Calculated properties

HISS gives the Pt_{Si} defect in zinc-blende Si₀.₅Ge₀.₅ (an ordered alloy, net spin 1 μB at charge -1 and 0 μB at charge -2) (remark: the same atoms are lower as another defect; the spin is unsure; such barriers missed their lab check, and real ones can be far lower) an electron capture barrier Eb (classical, CCD, initial charge state q = -1) of 0.01 eV, a nonradiative electron capture barrier in the Marcus approximation, charge state -1 before capture of 0.01 eV and a Marcus activation energy for hole capture by the defect in charge state -2 of 2.07 eV.
r2SCAN predicts that the P_{N} defect in β-trisilicon tetranitride (space group P6₃/m) (on the N site with 3 Si neighbours at a mean 1.74 Å, net spin 0 μB at charge 0 and 1 μB at charge -1) (remark: one charge is never the lowest (negative U); such barriers missed their lab check, and real ones can be far lower) has a height of the crossing point above the initial-state minimum in the configuration coordinate diagram, hole capture at q = -1 of 1.59 eV.
DD-r²SCAN gives the Mg_{Hf} defect in monoclinic hafnium(IV) oxide (space group P2₁/c) (net spin 1 μB at charge -1 and 0 μB at charge -2) (remark: one charge is never the lowest (negative U); such barriers missed their lab check, and real ones can be far lower) an electron capture barrier Eb (classical, CCD, initial charge state q = -1) of 2.48 eV.
r2SCAN gives the Mo_{Zr} defect in monoclinic zirconium(IV) oxide (net spin 0 μB at charge +2 and 1 μB at charge +1) (remark: such barriers missed their lab check, and real ones can be far lower) an electron capture barrier Eb (classical, CCD, initial charge state q = +2) of 0.83 eV and a nonradiative electron capture barrier in the Marcus approximation, charge state +2 before capture of 0.91 eV.
DD-r²SCAN predicts that a vacancy of In next to a vacancy of O in InGaZnO4 (space group P2/m) (with its cations ordered, on the In site with 6 O neighbours at a mean 2.19 Å and the O site with 3 In + 1 Zn neighbours at a mean 2.12 Å, net spin 2 μB at charge +1 and 1 μB at charge 0) (remark: one charge is never the lowest (negative U); from an extrapolated curve; such barriers missed their lab check, and real ones can be far lower) has an electron capture barrier Eb (classical, CCD, initial charge state q = +1) of 0.44 eV, a nonradiative electron capture barrier in the Marcus approximation, charge state +1 before capture of 0.48 eV, a height of the crossing point above the initial-state minimum in the configuration coordinate diagram, hole capture at q = 0 of 0.01 eV and a Marcus activation energy for hole capture by the defect in charge state 0 of 0.01 eV.
HISS gives Pt on Ga's site in zinc-blende GaAs (space group F-43m) (net spin 0 μB at charge -1 and 1 μB at charge -2) (remark: the spin is unsure; a lower electronic state was found; the carrier changes its orbital on the way; such barriers missed their lab check, and real ones can be far lower) an electron capture barrier Eb (classical, CCD, initial charge state q = -1) of 0.09 eV and a nonradiative electron capture barrier in the Marcus approximation, charge state -1 before capture of 0.03 eV.
HISS gives the N_{Ga} defect in wurtzite gallium mononitride (space group P6₃mc) (net spin 0 μB at charge 0 and 1 μB at charge -1, in a metastable form at charge 0) (remark: such barriers missed their lab check, and real ones can be far lower) an electron capture barrier Eb (classical, CCD, initial charge state q = 0) of 0.31 eV, a nonradiative electron capture barrier in the Marcus approximation, charge state 0 before capture of 0.14 eV and a Marcus activation energy for hole capture by the defect in charge state -1 of 0.70 eV.
DD-r²SCAN gives Ag on Ga's site in beta-Ga2O3 (space group C2/m) (on the Ga site with 6 O neighbours at a mean 2.00 Å, net spin 1 μB at charge +1 and 2 μB at charge 0) (remark: the host also self-traps holes; from an extrapolated curve; such barriers missed their lab check, and real ones can be far lower) a height of the crossing point above the initial-state minimum in the configuration coordinate diagram, hole capture at q = 0 of 0.10 eV.
HSE06 gives the V_{C}–V_{C} pair in 4H-carborundum (on the quasi-cubic site of C and the quasi-cubic site of C, net spin 0 μB at charge 0 and 1 μB at charge -1) (remark: from an extrapolated curve; such barriers missed their lab check, and real ones can be far lower) an electron capture barrier Eb (classical, CCD, initial charge state q = 0) of 0.09 eV.
HSE06 gives the V_{O}–P_{Si} pair in quartz (silicon(IV) oxide) (space group P3₂21) (net spin 0 μB at charge +3 and 1 μB at charge +2, in a metastable form at charge +3) (remark: the pair isn't bound at some charges; an unsure charge correction; the carrier changes its orbital on the way; such barriers missed their lab check, and real ones can be far lower) a height of the crossing point above the initial-state minimum in the configuration coordinate diagram, hole capture at q = +2 of 0.59 eV.
r2SCAN predicts that the Hᵢ–C_{Ge} pair in diamond-cubic germanium (net spin 1 μB at charge 0 and 0 μB at charge -1, in a metastable form at charge -1) (remark: from an extrapolated curve; such barriers missed their lab check, and real ones can be far lower) has a height of the crossing point above the initial-state minimum in the configuration coordinate diagram, hole capture at q = -1 of 0.04 eV.
r2SCAN predicts that the Hᵢ–Au_{Si} pair in diamond cubic elemental silicon (net spin 1 μB at charge +1 and 2 μB at charge 0) (remark: the spin is unsure; the carrier changes its orbital on the way; from an extrapolated curve; such barriers missed their lab check, and real ones can be far lower) has an electron capture barrier Eb (classical, CCD, initial charge state q = +1) of 1.72 eV and a height of the crossing point above the initial-state minimum in the configuration coordinate diagram, hole capture at q = 0 of 0.01 eV.